Simulation summary

According to DFT-HSE06, Li2SiSe3 (Imm2) has a softest optical mode frequency at q = 0 (negative if unstable) of 57.68 cm^-1.
According to PET-OMat-S (machine-learned potential), Al4P2AsSb (P3m1) has a softest optical mode frequency at q = 0 (negative if unstable) of 50.95 cm^-1.
At the PET-OMat-S (machine-learned potential) level, TaMo4VC3 (P3m1) shows a softest optical mode frequency at q = 0 (negative if unstable) of 58.04 cm^-1.
According to PET-MAD-S 1.6 (machine-learned potential), Fr2NaScBr2Cl4 (I4/mmm) has a softest optical mode frequency at q = 0 (negative if unstable) of 34.33 cm^-1.